optB88-vdW run on manganese arsenide (Pnma) finished: volume per atom = 14.4 Å³/atom
MACE-MPA-0 (machine-learned potential) run on FeMnNiPt (P4/mmm) finished: lowest zone-centre optic mode frequency (negative when imaginary) = 103.1 1/cm
DFT-PBEsol run on antifluorite magnesium plumbide, on the lattice of Mg2Sn finished: compression modulus = 47 GPa [experimental value: unstrained Mg2Pb (Fm-3m): bulk modulus = 38.6 GPa (Voigt average from measured stiffnesses)]
DFT-r2SCAN run on TiWO5 (Pmm2), on the lattice of HfWO5 finished: theoretical minimum vertical band gap = 0.909 eV
DFT-PBE run on Co2RhAl3 (P4/mmm) finished: volume per atom = 12.3 Å³/atom
DFT (LDA) run on CuGa5S8 (P-42m) finished: electron effective mass m* = 0.18 m_0
PW91 run on W2Fe4ZnSn (R-3m), spins ferromagnetic finished: total magnetic moment per atom = 0.25 μ_B/atom
DFT-PBE run on Ni2AlSb (P4mm), +1.5% biaxial strain in the (100) plane (remark: doubtful) finished: strain energy per atom = 2.640 meV atom⁻¹
DFT (LDA) run on ordered GeTe0.25Se0.75 (R3m) (remark: without LO-TO splitting) finished: highest phonon wavenumber at q = 0 (without LO–TO splitting) = 153 1/cm
DFT-PBEsol run on NaNbS3 (R3c) finished: harmonic average of the effective mass of holes over crystal directions = 0.813 m_0
DFT-PBEsol run on Pb2FeNbO6 (P4/mmm), -1.6% biaxial strain in the (001) plane finished: volume per atom = 12.3 Å³/atom
DFT-PBE run on Hf2TiN3 (C2/m), +2.4% uniaxial strain along [001] finished: density of states within about 0.4 eV of the Fermi energy = 0.371 states/eV per atom, strain energy per atom = 6.805 meV atom⁻¹, uniaxial tensile stress (negative in compression) = 8.212 GPa
DFT-r2SCAN run on ordered Ge0.3125Si0.6875 (Pm), +0.5% biaxial strain in the (001) plane finished: volume per atom = 21.0 Å³/atom
DFT-r2SCAN run on LaRu3Pb2 (P6/mmm) finished: total magnetic moment per atom = 0.24 μ_B/atom
GW (G0W0 from PBEsol) run on h-boron nitride (P63/mmc), +1.5% biaxial strain in the (0001) plane finished: theoretical energy gap = 4.92 eV [experimental value: unstrained BN (hexagonal, P63/mmc): band gap = 6.4 eV (approximate)]
DFT-PBE run on strontium pyrotantalate (Fd-3m) finished: E_form = -3.02 eV per atom
DFT (LDA) run on Mo6SbS8 (R-3), +4.5% biaxial strain in the (0001) plane, other dimensions held finished: density of states within about 0.4 eV of the Fermi energy = 0.503 states/eV per atom, strain energy per atom = 37.99 meV atom⁻¹, half-trace of the in-plane stress tensor (compression negative) = 6.614 GPa
DFT-PBE run on HfMoO5 (Pm) finished: volume per atom = 13.9 Å³/atom
DFT-r2SCAN run on Rb2Co3SnF12 (R-3m) finished: total magnetic moment per atom = 0.50 μ_B/atom
DFT-PBE run on InSc2GaN4 (I-4m2) finished: lattice parameter a = 4.576 angstrom, cell length c = 8.857 angstrom, ρ = 5.918 g/cm^3, average nearest-neighbor distance = 2.185 angstrom, d_min(In–first shell) = 2.264 angstrom, largest In–ligand distance in the first coordination shell = 2.289 angstrom
DFT-PBE run on B2 TiRu finished: density of states within about 0.2 eV of the Fermi energy = 0.264 states/eV per atom, Fermi velocity averaged over the Fermi surface = 6.896 10⁵ m/s
DFT-PBE run on LuCrSn4 (Cmmm) finished: total magnetic moment per atom = 0.53 μ_B/atom
WC run on Ti2NbMoN4 (P3m1) (remark: doubtful: it includes the strain energy of another functional's geometry) finished: E_form = -1.29 eV per atom
PBE+D3(BJ) run on ReSSe (P-1), +2% biaxial strain in the (001) plane finished: volume per atom = 19.3 Å³/atom